Calculated properties

When Sc3RhZn2 [P4/mmm] is calculated with PBEsol, the density is 5.868 g/cm³, the mean distance to the nearest neighbour is 2.809 Å, the lattice constant a is 3.261 Å, the lattice constant c is 9.806 Å and the mean distance from the Sc site to its first shell of neighbours is 2.967 Å.
We ran r2SCAN+rVV10 on CaFe$_{2}$I$_{6}$ [C2/m, No. 12] and found that its density is 4.853 g/cm³, its mean distance to the nearest neighbour is 2.850 Å, its lattice constant a is 17.83 Å, its lattice constant b is 4.199 Å, its lattice constant c is 8.595 Å and its β of the conventional cell is 103.8 °.
When Al3BP4 [R3m] is calculated with r²SCAN, the density is 2.432 g/cm³, the mean distance to the nearest neighbour is 2.221 Å, the lattice constant a is 3.718 Å, the lattice constant c is 36.91 Å and the mean distance from the P site to its first shell of neighbours is 2.282 Å.
When KBC [P$\bar{6}$m2, No. 187] is calculated with PBEsol, the density is 3.014 g/cm³, the mean distance to the nearest neighbour is 2.048 Å, the lattice constant a is 2.851 Å, the lattice constant c is 4.847 Å and the mean distance from the K site to its 18 nearest neighbours is 2.903 Å.
We ran r²SCAN on Hf$_{2}$RuN$_{3}$ [Immm, No. 71] and found that its density is 12.45 g/cm³, its mean distance to the nearest neighbour is 2.212 Å, its lattice constant a is 3.197 Å, its lattice constant b is 4.501 Å, its lattice constant c is 9.272 Å and its mean distance from the Ru site to its 6 nearest neighbours is 2.248 Å.
When Ti$_{2}$MoS$_{4}$Se$_{2}$ [P$\bar{6}$m2, No. 187] is calculated with rVV10, the density is 4.286 g/cm³, the mean distance to the nearest neighbour is 2.496 Å, the lattice constant a is 3.366 Å, the lattice constant c is 18.87 Å and the mean distance from the Ti site to its 6 nearest neighbours is 2.462 Å.
We ran r²SCAN on RhIrCu6 [P4/mmm] and found that its density is 11.53 g/cm³, its mean distance to the nearest neighbour is 2.581 Å, its lattice constant a is 3.655 Å, its lattice constant c is 7.296 Å and its mean distance from the Ir site to its 12 nearest neighbours is 2.584 Å.
We ran PBEsol on MgLu$_{2}$GeO$_{6}$ [R$\bar{3}$, No. 148] and found that its density is 8.269 g/cm³, its mean distance to the nearest neighbour is 1.965 Å, its lattice constant a is 5.396 Å, its lattice constant c is 12.97 Å and its mean distance from the Lu site to its 3 nearest neighbours is 2.167 Å.
When AgNa$_{2}$BiBr$_{6}$ [R3, No. 146] is calculated with r²SCAN, the density is 4.558 g/cm³, the mean distance to the nearest neighbour is 2.863 Å, the lattice constant a is 7.330 Å, the lattice constant c is 19.78 Å and the mean distance from the Ag site to its 6 nearest neighbours is 2.887 Å.
We ran PBEsol on Sr$_{2}$Mg$_{2}$Zn$_{3}$AgSi$_{4}$ [Cm, No. 8] and found that its density is 4.498 g/cm³, its mean distance to the nearest neighbour is 2.627 Å, its lattice constant a is 16.87 Å, its lattice constant b is 4.200 Å, its lattice constant c is 7.369 Å and its β of the conventional cell is 115.1 °.
We ran r²SCAN on Rb2PdH6 [Fm-3m] and found that its density is 3.037 g/cm³, its mean distance to the nearest neighbour is 1.946 Å, its lattice constant a is 8.526 Å and its mean distance from the Rb site to its 12 nearest neighbours is 3.056 Å.
Experimentally, unstrained ZnGa2O4 (spinel, Fd-3m) has a density of 6.17 g/cm³ (single crystal). We ran HSE06 on spinel ZnGa$_{2}$O$_{4}$ (uniaxially strained by -1.5% along [110]) and found that its density is 6.204 g/cm³, its mean distance to the nearest neighbour is 1.974 Å, its shortest distance from Ga to its first shell of neighbours is 1.979 Å, its longest distance from Ga to its first shell of neighbours is 1.999 Å and its mean transverse strain is 0.441 %.